First-principles data

* gaseous ZnH(NiPr2), name: (diisopropylamido)hydridozinc: r2SCAN-D4//ωB97X-D3(BJ) (remark: not checked against measurements; the ion is at best metastable) adiabatic electron affinity -0.25 eV, VDE of the anion 0.83 eV
* gaseous IrOCl3, name: trichlorooxoiridium: B2GP-PLYP-D3(BJ)//ωB97X-D3(BJ) (remark: not checked against measurements; a ground state's spin is unsure; spin-contaminated) adiabatic electron affinity 3.42 eV
* gaseous Ru(OMe)3, name: trimethoxoruthenium: r2SCAN-D4//ωB97X-D3(BJ) (remark: not checked against measurements; a ground state's spin is unsure) adiabatic electron affinity 1.11 eV, VDE of the anion 1.56 eV
* gaseous Al2Cl6, name: aluminium trichloride dimer: B2GP-PLYP-D3(BJ)//ωB97X-D3(BJ) (remark: not checked against measurements) adiabatic electron affinity including structural rearrangement of the anion 1.60 eV, vertical detachment energy of the rearranged negative ion 4.93 eV
* gaseous ZrCl(NH2)3, name: triamidochlorozirconium: PBE0-D3(BJ)//ωB97X-D3(BJ) (remark: not checked against measurements; the ion is at best metastable; a dipole-bound anion wouldn't show in this basis) adiabatic electron affinity -0.16 eV
* gaseous MoCl2(PMe3), name: dichloro(trimethylphosphine)molybdenum: PBE0-D3(BJ)//ωB97X-D3(BJ) (remark: not checked against measurements; a ground state's spin is unsure) adiabatic electron affinity 0.83 eV, VDE of the anion 1.54 eV
* gaseous CrBr, name: chromium monobromide: B2GP-PLYP-D3(BJ)//ωB97X-D3(BJ) (remark: not checked against measurements; a ground state's spin is unsure) adiabatic electron affinity 1.15 eV, VDE of the anion 1.31 eV
* gaseous SnMe3(GeH3), name: (germyl)trimethyltin: r2SCAN-D4//ωB97X-D3(BJ) (remark: not checked against measurements; the ion is at best metastable) adiabatic electron affinity 0.06 eV, VDE of the anion 1.20 eV
* gaseous WPhCl4, name: tetrachloro(phenyl)tungsten: ωB97M-V//ωB97X-D3(BJ) (remark: not checked against measurements) adiabatic electron affinity 3.21 eV
* gaseous BOF, name: fluorooxoboron: r2SCAN-D4//ωB97X-D3(BJ) (remark: not checked against measurements; the ion is at best metastable) adiabatic electron affinity 0.10 eV, VDE of the anion 1.30 eV
* gaseous BCl2(OMe), name: dichloro(methoxy)borane: B2GP-PLYP-D3(BJ)//ωB97X-D3(BJ) (remark: not checked against measurements; the ion is at best metastable) adiabatic electron affinity -0.35 eV, VDE of the anion 1.55 eV
* gaseous Nb(O)H, name: hydridooxoniobium: CCSD(T)//ωB97X-D3(BJ) (remark: not checked against measurements; a ground state's spin is unsure) adiabatic electron affinity 1.10 eV, VDE of the anion 1.22 eV
* gaseous C2HF, name: fluoroacetylene: B2GP-PLYP-D3(BJ)//ωB97X-D3(BJ) (remark: the ion is at best metastable) adiabatic electron affinity -0.28 eV
* gaseous NiH, name: nickel monohydride: PBE0-D3(BJ)//ωB97X-D3(BJ) (remark: not checked against measurements; a ground state's spin is unsure) adiabatic electron affinity 0.47 eV, VDE of the anion 0.53 eV
* gaseous CH2FCl, name: chlorofluoromethane: PBE0-D3(BJ)//ωB97X-D3(BJ) (remark: not checked against measurements) adiabatic electron affinity for forming the anion as weakly bound fragments 0.31 eV
* gaseous SnMe3(SiMe3), name: trimethyl(trimethylsilyl)tin: r2SCAN-D4//ωB97X-D3(BJ) (remark: not checked against measurements; the ion is at best metastable) adiabatic electron affinity -0.40 eV, VDE of the anion 0.62 eV
* gaseous MgH2, name: magnesium dihydride: ωB97M-V//ωB97X-D3(BJ) (remark: not checked against measurements; the ion is at best metastable) adiabatic electron affinity -0.03 eV, VDE of the anion 0.46 eV
* gaseous SiF4(NMe3), name: tetrafluoro(trimethylamine)silicon: r2SCAN-D4//ωB97X-D3(BJ) (remark: not checked against measurements; the ion is at best metastable; a dipole-bound anion wouldn't show in this basis) adiabatic electron affinity for forming the anion as weakly bound fragments -0.62 eV
* gaseous CMe, name: methylcarbon: PBE0-D3(BJ)//ωB97X-D3(BJ) (remark: this method's mean absolute error is over its lab check's limit) adiabatic electron affinity 0.58 eV
* gaseous AsClBr, name: bromochloroarsenic: PBE0-D3(BJ)//ωB97X-D3(BJ) (remark: not checked against measurements; a ground state's spin is unsure) adiabatic electron affinity 1.73 eV, VDE of the anion 1.86 eV
* gaseous SiFClBr2, name: dibromochlorofluorosilane: B2GP-PLYP-D3(BJ)//ωB97X-D3(BJ) (remark: not checked against measurements) adiabatic electron affinity 0.96 eV, VDE of the anion 2.81 eV
* gaseous HfF(NMe2)3, name: tris(dimethylamido)fluorohafnium: r2SCAN-D4//ωB97X-D3(BJ) (remark: not checked against measurements; the ion is at best metastable) adiabatic electron affinity -0.50 eV, VDE of the anion 0.76 eV
* gaseous TeOF, name: fluorooxotellurium: CCSD(T)//ωB97X-D3(BJ) adiabatic electron affinity 1.98 eV
* gaseous NHtBu, name: tert-butylaminyl radical: B2GP-PLYP-D3(BJ)//ωB97X-D3(BJ) adiabatic electron affinity 0.73 eV
* gaseous SnH(AsH3), name: (arsine)hydridotin: ωB97M-V//ωB97X-D3(BJ) (remark: not checked against measurements) adiabatic electron affinity 0.85 eV
* gaseous NbCl2, name: niobium dichloride: ωB97M-V//ωB97X-D3(BJ) (remark: not checked against measurements; a ground state's spin is unsure) adiabatic electron affinity 1.46 eV, VDE of the anion 1.49 eV
* gaseous Mo(OAc)2, name: bis(acetato)molybdenum: r2SCAN-D4//ωB97X-D3(BJ) (remark: not checked against measurements; a ground state's spin is unsure) adiabatic electron affinity 0.34 eV, VDE of the anion 2.47 eV
* gaseous Ru(OMe), name: methoxoruthenium: CCSD(T)//ωB97X-D3(BJ) (remark: not checked against measurements; a ground state's spin is unsure) adiabatic electron affinity 1.18 eV, VDE of the anion 1.31 eV
* gaseous SiH3(Me-amd), name: (N,N'-dimethylacetamidinato)silane: r2SCAN-D4//ωB97X-D3(BJ) (remark: not checked against measurements; the ion is at best metastable; a dipole-bound anion wouldn't show in this basis) adiabatic electron affinity -0.51 eV
* gaseous SiMe2(nPr), name: dimethyl(propyl)silicon: ωB97M-V//ωB97X-D3(BJ) adiabatic electron affinity 1.02 eV
* gaseous i-C3F7OCH3, name: heptafluoroisopropyl methyl ether: ωB97M-V//ωB97X-D3(BJ) (remark: not checked against measurements) adiabatic electron affinity for forming the anion as weakly bound fragments 0.66 eV, anion VDE (anion is a weakly bound complex of fragments) 4.87 eV
* gaseous TeOF3, name: trifluorooxotellurium: ωB97M-V//ωB97X-D3(BJ) adiabatic electron affinity 4.66 eV